DFT results

1. Ga6AlP3As4 in R3m: r²SCAN lowest zone-center optical phonon frequency (negative if imaginary) 39.41 cm-1, isotropic average of the lattice thermal conductivity tensor at 300 K 33.70 W/(m·K), 300 K lattice thermal conductivity (LTC) transverse to the c axis 38.77 W/(m·K), lattice thermal conductivity in the c direction at 300 K 23.55 W/(m·K), average lattice thermal conductivity of the isotopically pure crystal at 300 K 34.57 W/(m·K)
2. hexagonal InNi₂Mg in No. 194: TPSS (remark: doubtful) density of states within about 0.2 eV of the Fermi energy 0.602 states/eV per atom
3. triclinic AlGaMgSeSTe₂ in No. 1, biaxial ε∥ = +0.5%, (010) plane: GGA-PBEsol strain energy 0.267 meV atom⁻¹, average of the two in-plane principal stresses (tension taken as positive) 0.309 GPa
4. TaPdZn2 in P4/mmm: r²SCAN+SOC mean atomic volume 14.8 Å³ per atom
5. trigonal ZrSi₂O₆ in No. 162: HSE computed energy gap 5.54 eV
6. BaNiSn2 in R-3m, on the lattice of BaPdSn2: r²SCAN basal-plane ρλ 19.70 10⁻¹⁶ Ω m², bulk resistivity × MFP, c direction 43.47 10⁻¹⁶ Ω m²
7. BaPbTe2 in R-3m: LDA (remark: doubtful: it includes the strain energy of another functional's geometry) heat of formation -1.01 eV/atom
8. Pt6SiGe3 in C2/m: r²SCAN unit-cell parameter a 12.30 Å, unit cell dimension b 3.373 Å, cell length c 7.641 Å, density 14.84 g/cm^3, mean nearest-neighbor separation 2.556 Å, conventional unit cell angle β 90.32 °
9. orthorhombic AlNiPtCo₂Si in No. 24, biaxial ε∥ = -1.5%, (100) plane: SG4 density of states within about 0.4 eV of the Fermi energy 0.973 states/eV per atom, strain energy 5.057 meV atom⁻¹, average of the two in-plane principal stresses (tension taken as positive) -3.995 GPa
10. tetragonal GaBAs₂ in No. 115, at 12 gigapascals: PBE0-1/3 computed lowest direct bandgap 2.420 eV
11. FeO2 in P42nm, +0.8% uniaxial strain along [100]: GGA-PBEsol highest Γ-point phonon frequency of the simulation cell 759.1 cm-1, maximum site-projected spin moment 1.376 μ_B, strain energy 0.155 meV atom⁻¹, axial stress under uniaxial loading (tensile positive) 0.727 GPa
12. orthorhombic InCuAuPd in No. 47: PET-OMat-S (machine-learned potential) lowest zone-center optical phonon frequency (negative if imaginary) 67.73 cm-1